DFT results

MgCd₂HgTe₄ [Pm], -0.75% uniaxial strain along [010] | DFT (PBEsol) | longest center-to-vertex distance in the Hg coordination polyhedron: 2.826 Å | average lateral strain: 0.260 %
MgCd₂HgSe₄ [Pmm2], +3% uniaxial strain along [010] | DFT (PBE) | longest center-to-vertex distance in the Hg coordination polyhedron: 2.730 Å | average lateral strain: -1.029 %